DFT (PBEsol) gives a freestanding sheet of Si4H a theoretical E_g (direct) of 1.671 eV.
DFT (r2SCAN) predicts that the (001) surface of B20 NiSi [P213] (4.5 Å film) has a work function φ of 4.79 eV. Measurements on NiSi (Pnma) find a work function of 4.82 eV.
MACE-MPA-0 (machine-learned potential) gives molybdenum trioxide (MoO3) [P4/nmm] a highest zone-center phonon frequency of the computed cell of 1011 cm-1.
DFT (PBEsol) gives zirconium(IV) nitride (Zr3N4) [I-43d] an atomic volume of 15.6 Å^3/atom.
DFT (r2SCAN) gives Ga2NP [P3m1] a D(E) averaged from about 0.2 eV below to about 0.2 eV above E_F of 0.064 states/eV per atom.
MS2 gives Al6WNb [P4/mmm] a D(E) averaged from about 0.4 eV below to about 0.4 eV above E_F of 0.426 states/eV per atom.
r2SCAN+D3(BJ) gives 4H-niobium diselenide [P-6m2] an a-axis lattice constant of 3.458 angstrom and a length of lattice vector c of 25.24 angstrom. Measurements on it find a = 3.44, c = 25.24 Å (4Ha).
PBE+D3(BJ) gives a freestanding sheet of arsenic telluride (As2Te3) [C2/m] (2 layers) an electron band mass of 0.07 m₀.